Computed values

Ba2NiSi3 (Pmm2); MS-PBEl; DOS within ~0.2 eV of E_F 0.530 states/eV per atom
CrB-type ScSi (Cmcm), -1% uniaxial strain along [010]; GAM; DOS within ~0.2 eV of E_F 0.477 states/eV per atom; Fermi-surface average of v_F 4.902 10⁵ m/s; total energy per atom referenced to zero strain 1.753 meV atom⁻¹; uniaxial tensile stress (negative in compression) -3.015 GPa
Ta5Re (P4/mmm); DFT (LDA); DOS within ~0.2 eV of E_F 0.849 states/eV per atom
GaSSb3Te5 (R3m, rhombohedral), at 2 GPa; r2SCAN+rVV10; DOS within ~0.2 eV of E_F 0.123 states/eV per atom
Hf6N2O (P-31m, trigonal), at 2.5 GPa; DFT-HSE06; DOS within ~0.2 eV of E_F 0.499 states/eV per atom
AlIrTaTi (F-43m, cubic); LDA (VWN) (remark: not the ground state); DOS within ~0.2 eV of E_F 1.228 states/eV per atom; Fermi-surface average of v_F 2.362 10⁵ m/s; spin polarisation of the electronic states near the Fermi level 2.97 %; largest atomic spin magnetic moment 0.967 Bohr magnetons
GaMgRu (Pmmm, orthorhombic); HISS; DOS within ~0.2 eV of E_F 0.287 states/eV per atom; Fermi-surface average of v_F 7.861 10⁵ m/s
CaAg5Si (P4/mmm); LDA (VWN); DOS within ~0.2 eV of E_F 0.340 states/eV per atom
Ca2Pd3Si (R-3m, rhombohedral), +2% biaxial strain in the (11-20) plane, other dimensions held; optPBE-vdW; DOS within ~0.2 eV of E_F 0.318 states/eV per atom; total energy per atom referenced to zero strain 9.749 meV atom⁻¹; mean in-plane stress σ_∥ (positive = tensile) 3.999 GPa
TiAg (Pmma); HISS; DOS within ~0.2 eV of E_F 0.521 states/eV per atom; spin polarisation of the electronic states near the Fermi level -5.34 %; largest atomic spin magnetic moment 1.431 Bohr magnetons
CNb2Pb (P6_3/mmc, hexagonal); r2SCAN+rVV10; DOS within ~0.2 eV of E_F 0.413 states/eV per atom
CoPbTi2 (F-43m, cubic), on the lattice of Ti2CoAl; DFT-PBEsol; DOS within ~0.2 eV of E_F 0.568 states/eV per atom; Fermi-surface average of v_F 1.652 10⁵ m/s; spin polarisation of the electronic states near the Fermi level -4.21 %; largest atomic spin magnetic moment 1.421 Bohr magnetons